Computed values

HSE03 run on Sc4PdAg3 (space group P4/mmm), (110) surface, 4.7 Å film finished: mean density of states in a window of roughly ±0.2 eV centred on EF = 0.893 states/eV per atom
PET-OMat-S (machine-learned potential) run on ZrTi7Au2Ag2 (space group I4mm) finished: V/N = 17.8 Å³ per atom